ordered Ga0.5Al1.5O3 (P-3m1) | r2SCAN meta-GGA | mass per unit volume 4.41 g/cm³ | energy above the convex hull of competing phases 278 meV/atom | cohesive energy (E_coh) 5.79 eV/atom
Ta2VN5 (C2/m) | r2SCAN meta-GGA (remark: the magnetic order is undecided) | total magnetic moment per atom 0.04 μB/atom
Sr3Y2P4 (Pmc21) | r2SCAN meta-GGA | V/N 27.1 Å³/atom
FeTa2Te6 (C2/m) | r2SCAN+rVV10 | mass per unit volume 7.79 g/cm³ | cohesive energy (E_coh) 4.32 eV/atom | D(EF) 0.129 per eV per atom
Rb2NiO3 (Cmcm) | r2SCAN meta-GGA | K0 37 GPa
YAu4P2F (Pm) | r2SCAN+rVV10 | total magnetic moment per atom 0.00 μB/atom
MnGeTeO6 (P312) | r2SCAN+U+rVV10 | computed minimum direct band gap 1.00 eV
Ba5C2F2 (C2/m) | r2SCAN meta-GGA | mass per unit volume 4.89 g/cm³ | cohesive energy (E_coh) 4.03 eV/atom | D(EF) 0.28 per eV per atom
Sr3GaO2 (Pmmn) | r2SCAN meta-GGA | V/N 21.5 Å³/atom
SrC3 (P63/mmc) | r2SCAN+rVV10 | total magnetic moment per atom 0.00 μB/atom
La4Zn5P (P2/m) | r2SCAN meta-GGA | heat of formation -0.63 eV/atom
AlSi4C4N (R3m) | HSE06 hybrid DFT | computed E_gap 2.73 eV
NaHgSb (P63mc) | r2SCAN meta-GGA | mass per unit volume 7.30 g/cm³ | energy above the convex hull of competing phases -36 meV/atom | cohesive energy (E_coh) 1.71 eV/atom | D(EF) 0.04 per eV per atom
GaP3N6 (P-1) | r2SCAN+rVV10 | V/N 11.7 Å³/atom
ordered Sn0.125Ge0.875P2 (Pm) | r2SCAN meta-GGA | shear modulus 15 GPa | modulus of elasticity in tension 36 GPa
Zr3Rh2In3 (P-62m), (21-30)-oriented surface | r2SCAN meta-GGA | γ_surf 1.61 J/m2